Calculated properties

Within RPBE//r2SCAN+rVV10, the reaction Hf(dmae)* + Hdmae(g) → Hf(dmae)2* + H* (on O) (dmae = 2-dimethylaminoethoxide) at a top Hf atom (originally bonded to 6 O) on HfO2(-111) (monoclinic phase, bare surface) (surface area of 1.31 nm² per cell) (remark: not checked against measurements; a state may be metastable; crowded by its periodic images) is found to have a ligand uptake energy (negative = exothermic) of -0.11 eV. The reaction CaI* + F* + HI(g) → CaI2* + HF(g) at a top Ca atom (originally bonded to 7 F) on (111) surface of CaF2 (surface area of 1.52 nm² per cell) was studied in rev-vdW-DF2//r2SCAN+rVV10 (remark: not checked against measurements; a state may be metastable), where its ligand uptake energy (negative = exothermic) equals 0.14 eV. Within r2SCAN+rVV10, the reaction ZrI2* + F* + HI(g) → ZrI3* + HF(g) at a top Zr atom (originally bonded to 6 F) on β-ZrF4(-111) (1.80 nm² cell) (remark: not checked against measurements) is found to have a ligand uptake energy (negative = exothermic) of 0.61 eV. The reaction ScI2* + F* + SiI4(g) → ScI3* + SiFI3(g) at a top Sc atom (originally bonded to 6 F) on ScF3(100) at its sixfold site (1.62 nm² cell) was studied in ωB97M-V//r2SCAN+rVV10 (remark: not checked against measurements; a state may be metastable), where its ligand uptake energy (negative = exothermic) equals 0.34 eV.